Simulation summary

HSE06 gives a N atom occupying an O lattice site complexed with a Zr atom occupying a Ga lattice site in monoclinic gallium sesquioxide a binding energy of the complex for EF at midgap (positive = bound) of 0.02 eV, a binding energy of the complex for EF at the CBM (positive = bound) of 0.40 eV and a binding energy of the complex for neutral pair from neutral constituents (positive = bound) of 2.11 eV.
r2SCAN gives a Si atom occupying an As lattice site complexed with interstitial H in zinc-blende gallium monoarsenide a binding energy of the complex for (Si(As)-H(i))⁰ from Si(As)¹⁻ + H(i)¹⁺ (positive = bound) of 0.89 eV.
HSE06 gives a Be atom occupying a B lattice site complexed with a Mg atom occupying a B lattice site in h-boron nitride (P63/mmc, No. 194) (remark: Be_B–Mg_B(+2) can rearrange into a lower defect) a binding energy of the complex for EF at the VBM (positive = bound) of 1.25 eV.
r2SCAN gives a Zr atom occupying a Si lattice site complexed with the Si vacancy in α-quartz silicon(IV) oxide (remark: Zr_Si–v_Si(-2) can rearrange into a lower defect; Zr_Si–v_Si(-2) may not be converged; Zr_Si–v_Si can rearrange into a lower defect; the host may rearrange around v_Si(-2)) a binding energy of the complex for (Zr(Si)-V(Si))²⁻ from Zr(Si)⁰ + V(Si)²⁻ (positive = bound) of 2.57 eV.
HSE06 gives a Si antisite on the C site complexed with the C vacancy in 4H-carborundum (remark: Si_C–v_C(-2) can rearrange into a lower defect; Si_C–v_C can rearrange into a lower defect) a binding energy of the complex for EF at the CBM (positive = bound) of 1.17 eV.
HSE06 predicts that a vacancy of Hf next to a vacancy of O in HfO2 (Pca21) (remark: the host may rearrange around v_Hf–v_O(0); v_Hf can rearrange into a lower defect) has a binding energy of the complex for (V(Hf)-V(O))⁰ from V(Hf)²⁻ + V(O)²⁺ (positive = bound) of 2.23 eV.
r2SCAN gives an Al atom occupying a Zr lattice site complexed with a Ti atom occupying a Hf lattice site in hafnium zirconate (Pc, No. 7) (ordered alloy) a binding energy of the complex for (Al(Zr)-Ti(Hf))⁰ from Al(Zr)⁰ + Ti(Hf)⁰ (positive = bound) of 0.16 eV, a binding energy of the complex for (Al(Zr)-Ti(Hf))¹⁻ from Al(Zr)¹⁻ + Ti(Hf)⁰ (positive = bound) of 0.20 eV, a binding energy of the complex for (Al(Zr)-Ti(Hf))²⁻ from Al(Zr)¹⁻ + Ti(Hf)¹⁻ (positive = bound) of -0.03 eV and a binding energy of the complex for (Al(Zr)-Ti(Hf))³⁻ from Al(Zr)¹⁻ + Ti(Hf)²⁻ (positive = bound) of -0.12 eV.
HSE06 gives a Ca atom occupying an Al lattice site complexed with a Li atom occupying an Al lattice site in wurtzite aluminium nitride (P63mc, No. 186) a binding energy of the complex for EF at midgap (positive = bound) of -0.86 eV, a binding energy of the complex for EF at the CBM (positive = bound) of -0.86 eV and a binding energy of the complex for neutral pair from neutral constituents (positive = bound) of 1.17 eV.